SG4 predicts that RbAg3Se2 in P-3m1 has an orientationally averaged effective hole mass (harmonic average) of 0.522 m_0, an isotropic shear modulus μ (Hill approximation) of 7.41 GPa, a Young's modulus (Voigt–Reuss–Hill average) of 18.12 GPa, a single-crystal elastic constant C11 of 34.16 GPa, a single-crystal elastic constant C12 of 12.01 GPa and a single-crystal elastic constant C13 of 7.68 GPa. WC gives AgAlSeS in I212121 an orientationally averaged effective hole mass (harmonic average) of 1.013 m_0. HSE06+D3(BJ) predicts that YHI2 in R3m has an orientationally averaged effective hole mass (harmonic average) of 1.189 m_0, an isotropic shear modulus μ (Hill approximation) of 21.41 GPa, a Young's modulus (Voigt–Reuss–Hill average) of 52.48 GPa and a Poisson's ratio νH in the Hill approximation of 0.226. r2SCAN+D3(BJ) predicts that Y4Ag4SeS3Te4 in Pm has an orientationally averaged effective hole mass (harmonic average) of 0.572 m_0 and an energy of mixing ΔE_mix (reference states: YAgSeTe and YAgSTe, both in space group R-3m) of 3.551 meV atom⁻¹. rMS-RPBEl predicts that FrAsSe3 in P21 has an orientationally averaged effective hole mass (harmonic average) of 2.095 m_0. DFT-r2SCAN predicts that Ti3Fe5RuGe3 in Imm2 has an orientationally averaged effective hole mass (harmonic average) of 0.337 m_0, an isotropic shear modulus μ (Hill approximation) of 141.9 GPa, a Young's modulus (Voigt–Reuss–Hill average) of 354.1 GPa, a Poisson's ratio νH in the Hill approximation of 0.247, a longitudinal wave velocity of the polycrystalline aggregate of 7.079 km s⁻¹ and a polycrystalline transverse sound velocity of 4.102 km s⁻¹. DFT-HSE06 predicts that FrLiZnSe2 in I-4m2 has an orientationally averaged effective hole mass (harmonic average) of 0.517 m_0. DFT-PBEsol predicts that K2ScInO4 in P2/m (remark: doubtful) has an orientationally averaged effective hole mass (harmonic average) of 1.264 m_0. mBJ predicts that Sr2CaV2O8 in Cm (remark: doubtful) has an orientationally averaged effective hole mass (harmonic average) of 2.946 m_0. rev-vdW-DF2 gives an isolated sheet of Sn3Se2S4 in P-1 (1-layer-thick film) an orientationally averaged effective hole mass (harmonic average) of 0.461 m_0. GAM gives Cd3Zn2Te3Se2 in Cm an orientationally averaged effective hole mass (harmonic average) of 0.148 m_0 and an energy of mixing ΔE_mix (reference states: Cd3Zn2Se5 and Cd3Zn2Te5, both in space group Cm) of 15.75 meV atom⁻¹. WC predicts that SrLaAgTe3 in P21/m has an orientationally averaged effective hole mass (harmonic average) of 0.432 m_0. r2SCAN+D3(BJ) predicts that an isolated sheet of Mo2S2SeTe in Cm (2L) has an orientationally averaged effective hole mass (harmonic average) of 1.863 m_0. DFT (LDA) gives an isolated sheet of Te2As2S in R-3m (1-layer-thick film) an orientationally averaged effective hole mass (harmonic average) of 0.364 m_0. DFT-PBEsol gives Be2ZnCdSTe3 in C2 an orientationally averaged effective hole mass (harmonic average) of 0.284 m_0 and an energy of mixing ΔE_mix (reference states: Be2Cd2STe3 and Be2Zn2STe3, both in space group Pmm2) of 4.694 meV atom⁻¹. optB88-vdW gives an isolated sheet of InGaSTe in R3m (3L) an orientationally averaged effective hole mass (harmonic average) of 2.129 m_0.